Computed values

* Rh3Zn5 (Pnma): r²SCAN+rVV10 bulk modulus 177 GPa
* Ba2Sn (Pnma, no. 62): r2SCAN formation energy -0.8 eV per atom